First-principles data

gas-phase ion-pair formation e⁻ + RhCp(py) → Rh(py)⁺ (rearranged) + Cp⁻ + e⁻, py: pyridine
functional: r²SCAN-D4//ωB97X-D3(BJ)
remark: not checked against measurements
0 K thermochemical threshold energy: 8.42 eV

gas-phase dissociative electron attachment e⁻ + H2 → H⁻ + H, parent molecule: hydrogen
functional: ωB97M-V//ωB97X-D3(BJ)
remark: not checked against measurements
0 K thermochemical threshold energy: 3.64 eV

the gas-phase dissociative ionization e⁻ + SnCl3(StBu) → SnCl2(StBu)⁺ + Cl + 2 e⁻
functional: ωB97M-V//ωB97X-D3(BJ)
remark: not checked against measurements
0 K thermochemical threshold energy: 11.20 eV

gas-phase dissociative ionization e⁻ + AlMe(tBu) → AlMe⁺ + tBu + 2 e⁻
functional: PBE0-D3(BJ)//ωB97X-D3(BJ)
remark: not checked against measurements
0 K thermochemical threshold energy: 8.99 eV

gas-phase dissociative electron attachment e⁻ + WCp(NO) → WCp⁻ + NO
functional: B2GP-PLYP-D3(BJ)//ωB97X-D3(BJ)
remark: not checked against measurements; a ground state's spin is unsure; spin-contaminated
0 K thermochemical threshold energy: 2.97 eV

gas-phase dissociative ionization e⁻ + ZnCl2(NCMe) → ZnCl2⁺ + MeCN + 2 e⁻, NCMe: acetonitrile
functional: PBE0-D3(BJ)//ωB97X-D3(BJ)
remark: not checked against measurements
0 K thermochemical threshold energy: 12.06 eV

gas-phase DEA channel (LiBr)2 + e⁻ → LiBr⁻ + LiBr
functional: PBE0-D3(BJ)//ωB97X-D3(BJ)
remark: not checked against measurements
0 K thermochemical threshold energy: 1.34 eV

gas-phase dissociative electron attachment e⁻ + InMe2Et → InMe2 + C2H5⁻
functional: B2GP-PLYP-D3(BJ)//ωB97X-D3(BJ)
remark: not checked against measurements
0 K thermochemical threshold energy: 2.76 eV